{"formula": "Ba2PbPdO4", "sg": "I4/mmm", "xc": "DFT-r2SCAN", "reflectance R at λ = 589 nm [%]": 37.79, "optical constant n at 589 nm": 3.618, "Im(ñ) at 589 nm": 1.391, "optical constant n at 193 nm": 1.774, "Im(ñ) at 193 nm": 0.907}
{"formula": "CaCu2O3 (calcium copper oxide)", "sg": "Pmmn, no. 59", "xc": "DFT-r2SCAN", "reflectance R at λ = 589 nm [%]": 12.49, "optical constant n at 589 nm": 1.410, "Im(ñ) at 589 nm": 0.798, "optical constant n at 193 nm": 1.698, "Im(ñ) at 193 nm": 1.122}
{"formula": "Co-Cu compound Co5Cu", "sg": "Pm, no. 6", "xc": "DFT-PBEsol", "remark": "doubtful: it relaxed to a cell whose proportions differ from the given one's by over 8%", "reflectance R at λ = 589 nm [%]": 71.73, "optical constant n at 589 nm": 3.000, "Im(ñ) at 589 nm": 5.143, "optical constant n at 193 nm": 1.406, "Im(ñ) at 193 nm": 2.091}
{"formula": "Hf3Zr3CoAlIn", "sg": "P-6", "xc": "DFT-r2SCAN", "reflectance R at λ = 589 nm [%]": 52.33, "optical constant n at 589 nm": 3.184, "Im(ñ) at 589 nm": 3.035, "optical constant n at 193 nm": 1.362, "Im(ñ) at 193 nm": 1.974}
{"formula": "V-Cu compound VCu5", "sg": "P2/m, no. 10", "xc": "optPBE-vdW", "reflectance R at λ = 589 nm [%]": 62.49, "optical constant n at 589 nm": 3.963, "Im(ñ) at 589 nm": 4.199, "optical constant n at 193 nm": 1.039, "Im(ñ) at 193 nm": 2.035}
{"formula": "La2Pd5Pt3Al6", "sg": "Pm", "xc": "mBEEF", "reflectance R at λ = 589 nm [%]": 59.29, "optical constant n at 589 nm": 1.786, "Im(ñ) at 589 nm": 3.128, "optical constant n at 193 nm": 1.611, "Im(ñ) at 193 nm": 1.619}
{"formula": "stannite CdCu2GeSe4", "sg": "I-42m, no. 121", "xc": "DFT-PBEsol", "reflectance R at λ = 589 nm [%]": 27.46, "optical constant n at 589 nm": 2.978, "Im(ñ) at 589 nm": 0.771, "optical constant n at 193 nm": 2.038, "Im(ñ) at 193 nm": 2.088}
{"formula": "AuB (gold boride)", "sg": "Fmmm, no. 69", "xc": "DFT-PBEsol", "reflectance R at λ = 589 nm [%]": 33.21, "optical constant n at 589 nm": 1.710, "Im(ñ) at 589 nm": 1.702, "optical constant n at 193 nm": 1.673, "Im(ñ) at 193 nm": 1.789}